Simulation summary

crystal, symmetry, method, result
CaPtCuSi2, I-4m2, PET-OMat-S (machine-learned potential), single-crystal elastic constant C44 53.38 GPa; isotropic Poisson ratio (VRH) 0.316; polycrystalline longitudinal elastic wave velocity vl 4.851 km s⁻¹; aggregate shear-wave velocity VS 2.519 km s⁻¹; θD from elastic constants 326.3 K
InAl₅As₆, "R3, rhombohedral", PET-OMAD-S (machine-learned potential), single-crystal elastic constant C44 28.37 GPa; isotropic Poisson ratio (VRH) 0.281; Vickers hardness (empirical model) 5.042 GPa; polycrystalline longitudinal elastic wave velocity vl 5.182 km s⁻¹; aggregate shear-wave velocity VS 2.858 km s⁻¹; θD from elastic constants 330.2 K